Computed values

Ti3Ni4 (space group No. 139), on the lattice of Ti3Pd4 | r2SCAN | bulk elastic modulus: 16 GPa
Ti6Ga2Se (space group No. 225) | MACE-MPA-0 (machine-learned potential) | bulk elastic modulus: 107 GPa